Calculated properties

[DFT-PBEsol] Sn2SiC3 in Cm, no. 8: computed band gap = 0.0 eV